Computed values

DFT (LDA) run on monoclinic Cu2CdGeS3Te [Cm], Pb_{Cu} defect, 1 in 8 (remark: doubtful: it includes the strain energy of another functional's geometry) finished: substitution energy E_sub = 1.24 eV
DFT-r2SCAN run on tetragonal HoAu2Si2 [I4/mmm] finished: total magnetic moment per atom = 0.76 Bohr magnetons per atom
DFT-HSE06 run on cubic TiRhCu4 [F-43m], Hf_{Ti} defect, 1 in 4 finished: DOS near EF (about ±0.4 eV) = 0.514 states/eV per atom
DFT-r2SCAN run on monoclinic Sr3AlGaAs4 [C2] finished: average volume per atom = 27.1 Å³/atom
optB88-vdW run on monoclinic ZrTe3 [P21/m] finished: DOS near EF (about ±0.4 eV) = 0.307 states/eV per atom
DFT-r2SCAN run on Cu3Au-type MgPt3, (311) face, 10.6 Å film finished: surface energy σ = 1.95 J/m^2
DFT-r2SCAN run on orthorhombic Mg3ZrPt2 [Pmc21] finished: DOS near EF (about ±0.4 eV) = 0.478 states/eV per atom
vdW-DF run on Y3PtPd2In3 [P-62m], (10-10) surface, 19.7 Å film (remark: doubtful) finished: DOS near EF (about ±0.2 eV) = 0.721 states/eV per atom